Computed values

As measured, PbS (Fm-3m) has a smallest direct gap of 0.41 eV (rocksalt, 300 K). With GW (G0W0@PBEsol), we obtain for galena (lead sulfide) [Fm-3m] a computed smallest direct gap of 0.617 eV.